Simulation summary

Ta(N(CH3)2)5(NH2) adsorbed on N-terminated ε-TaN(10-11) / optB88-vdW//rev-vdW-DF2 (remark: the same calculation in rev-vdW-DF2 missed its lab check; some starts fell apart, so it may be short-lived) / ΔE_form (ref. Ta(s), CH4(g), NH3(g), H2(g)) 4.55 eV
gas-phase dissociative electron attachment e⁻ + GeMe2(vinyl) → GeMe2 + C2H3⁻ / r2SCAN-D4//ωB97X-D3(BJ) (remark: not checked against measurements; a structure keeps a stray imaginary mode) / thermochemical threshold E_th(0 K) 2.02 eV